First-principles data

| Formula | System | Theory | Remark | ETS − EIS, with the adsorbed state as initial state (IS) [eV] | Energy of the transition state with respect to the separated reactants [eV] |
|---|---|---|---|---|---|
| amorphous HfO2 with 6.7 OH per nm² | reaction O-H* + Ru(EtCp)(dmpd) → O-Ru(dmpd)* + EtCpH (Ru(EtCp)(dmpd) = (2,4-dimethylpentadienyl)(ethylcyclopentadienyl)ruthenium), 1.19 nm² cell | ωB97M-V//r2SCAN+rVV10 | r2SCAN+rVV10 missed its lab check on barriers; crowded by its periodic images; one patch of a glass that a learned potential made | 2.54 | 0.99 |